{"formula": "Zr2AuCu", "sg": "P4/mmm", "xc": "HSE06 hybrid DFT", "density of electronic states g(E) within roughly 0.2 eV on either side of the Fermi level [states/eV per atom]": 0.845, "average Fermi velocity [10⁵ m/s]": 3.139}
{"formula": "MgZnGa", "sg": "I4mm", "xc": "SCAN", "density of electronic states g(E) within roughly 0.2 eV on either side of the Fermi level [states/eV per atom]": 0.313, "average Fermi velocity [10⁵ m/s]": 13.28}
{"formula": "BaCaMg", "sg": "I4mm", "xc": "r2SCAN meta-GGA", "density of electronic states g(E) within roughly 0.2 eV on either side of the Fermi level [states/eV per atom]": 1.045, "average Fermi velocity [10⁵ m/s]": 3.404}
{"formula": "AgSbTe", "sg": "C2/m", "xc": "DFT-LDA", "density of electronic states g(E) within roughly 0.2 eV on either side of the Fermi level [states/eV per atom]": 0.243}
{"formula": "Pt2Mo-type VNi2", "sg": "Immm", "case": "+1% uniaxial deformation along [001]", "xc": "vdW-DF3-opt2", "density of electronic states g(E) within roughly 0.2 eV on either side of the Fermi level [states/eV per atom]": 0.866, "average Fermi velocity [10⁵ m/s]": 3.457, "strain energy E_s [meV atom⁻¹]": 0.832, "uniaxial tensile stress (negative in compression) [GPa]": 2.625}
{"formula": "Hf4AlSiC2", "sg": "P-6m2", "xc": "vdW-DF3-opt1", "density of electronic states g(E) within roughly 0.2 eV on either side of the Fermi level [states/eV per atom]": 0.378}
{"formula": "In3AlN3Sb", "sg": "P3m1", "xc": "HISS", "density of electronic states g(E) within roughly 0.2 eV on either side of the Fermi level [states/eV per atom]": 0.120, "Hill shear modulus [GPa]": 40.78, "E_VRH [GPa]": 109.1, "C11 [GPa]": 168.8, "C12 [GPa]": 93.96, "C13 [GPa]": 73.78}
{"formula": "V2TaC2", "sg": "C2/c", "xc": "HSE06 hybrid DFT", "density of electronic states g(E) within roughly 0.2 eV on either side of the Fermi level [states/eV per atom]": 0.349}
{"formula": "Hf2SnSe4Te2", "sg": "P3m1", "xc": "rev-vdW-DF2", "density of electronic states g(E) within roughly 0.2 eV on either side of the Fermi level [states/eV per atom]": 0.220}
{"formula": "Mg2CoPtCu4", "sg": "I4/mmm", "xc": "HSE06 hybrid DFT", "remark": "not the ground state", "density of electronic states g(E) within roughly 0.2 eV on either side of the Fermi level [states/eV per atom]": 0.259, "spin polarization P close to the Fermi level [%]": 4.67, "highest spin moment of any atom [Bohr magnetons]": 2.015}
{"formula": "Cd3Ga2", "sg": "P-3m1", "case": "fixed Ag3Ga2 cell", "xc": "WC", "remark": "doubtful", "density of electronic states g(E) within roughly 0.2 eV on either side of the Fermi level [states/eV per atom]": 0.317}
{"formula": "1T-TiTe2", "sg": "P-3m1", "case": "+4.5% shear strain between [1-100] and [0001]", "xc": "optB88-vdW", "density of electronic states g(E) within roughly 0.2 eV on either side of the Fermi level [states/eV per atom]": 0.496, "average Fermi velocity [10⁵ m/s]": 3.533, "strain energy E_s [meV atom⁻¹]": 2.310, "τ [GPa]": 0.608}